DFT results

LiYbO2, (001) film, about 7 Å thick, with Er for the outermost Yb
functional: r2SCAN
remark: doubtful: the cell isn't fully relaxed; 4f levels left out
ionization potential: 4.16 eV

ordered W<sub>0.5</sub>Mo<sub>0.5</sub>Te<sub>2</sub>, 2D slab
functional: LDA
ionization potential: 5.12 eV

Zr<sub>2</sub>HfS<sub>3</sub>Se<sub>3</sub> (R3, no. 146), 2D slab, 3-layer
functional: r²SCAN+rVV10
remark: doubtful
ionization potential: 6.21 eV

Cs2Cd2OSe2 (C2/m), (010) surface, 8.7 Å film
functional: r²SCAN+D4
ionization potential: 4.48 eV

GaKPo<sub>2</sub> (I4/mcm, no. 140), (101) surface, t<sub>film</sub> = 5.5 Å
functional: HISS
ionization potential: 4.85 eV

Ga<sub>4</sub>InPAs<sub>4</sub> (R3m, no. 160), (11-20) surface, t<sub>film</sub> = 8.1 Å
functional: HSE06
ionization potential: 5.46 eV

CrMgRbBr<sub>6</sub> (P312, no. 149), (11-20) surface, t<sub>film</sub> = 10.0 Å
functional: PBEsol
ionization potential: 6.17 eV

Ga<sub>3</sub>In<sub>2</sub>As<sub>2</sub>Sb<sub>3</sub> (Imm2, no. 44), (100) surface, t<sub>film</sub> = 4.3 Å
functional: r2SCAN
ionization potential: 4.90 eV

ordered Si<sub>0.5</sub>Ge<sub>0.25</sub>Sn<sub>0.25</sub> (Fmm2, no. 42), (010) surface, H-passivated thin film, t = 14.5 Å
functional: HSE06
ionization potential: 4.59 eV

HgAsP (R3m), (11-20) surface, 5.2 Å film
functional: HSE06
ionization potential: 4.84 eV

ordered AlP<sub>0.8</sub>Sb<sub>0.2</sub> (Cm, no. 8), (010) surface, t<sub>film</sub> = 4.0 Å
functional: EV93
ionization potential: 5.49 eV

ZnHgCdS<sub>3</sub> (P2<sub>1</sub>, no. 4), (100) surface, t<sub>film</sub> = 6.0 Å
functional: LDA
ionization potential: 5.98 eV